DFT results

| Crystal | System | Theory | Remark | Result |
|---|---|---|---|---|
| ZrCl4 adsorbed on amorphous SiO2 with 4.1 F per nm² | coverage 0.69 per nm², intact | RPBE-D3//r2SCAN+rVV10 | not checked against measurements; one small patch, and a learned potential made the glass; the surface is metastable, as it has a lower form | adsorption energy (negative if bound) -0.45 eV |
| SiH3(NMe2) adsorbed on Si(111), with one Cl on each top Si atom | coverage 0.87 per nm², intact | rev-vdW-DF2//r2SCAN+rVV10 | not checked against measurements | adsorption energy (negative if bound) -0.34 eV |
| adsorbed CH₃OH on Ru(101̄1) | - | optB88-vdW//rev-vdW-DF2 | the same calculation in rev-vdW-DF2 missed its lab check | adsorption energy (negative if bound) -0.85 eV; formation energy (against CH4(g), H2O(g) and H2(g)) 0.30 eV |
| SbH₃ adsorbed on the hydroxylated (0001) surface of α-Al₂O₃, with 15.3 bridging OH groups per nm² | molecular adsorption, coverage 0.73 nm⁻² | ωB97M-V//r2SCAN+rVV10 | not checked against measurements | adsorption energy (negative if bound) -0.44 eV |
| Mo((CH3)3CN)2Cl2 adsorbed on Mo(110) | - | rev-vdW-DF2 | this method missed its lab check; some starts fell apart, so it may be short-lived | adsorption energy (negative if bound) -5.53 eV; formation energy (against Mo(s), CH4(g), NH3(g), HCl(g) and H2(g)) -0.20 eV |